We ran EAM (force field) on Ta2Ag3W3 (R-3m, No. 166) (remark: doubtful: the cell and its end members may not have kept one structure) and found that its formation energy referenced to the Im-3m phases of Ta5W3 and Ag5W3 is 119.4 meV atom⁻¹.